crystal; theory; remark; result
bilayer TaRuTe4; r²SCAN+rVV10; this method failed a lab check: work of separation; energy per unit area required to separate the layers 0.355 J m-2
orthorhombic CrB(111)/tetragonal CuAlS2(101); r²SCAN+rVV10; this method failed a lab check: work of separation; work per unit area to separate the interface into two free surfaces 1.29 J m-2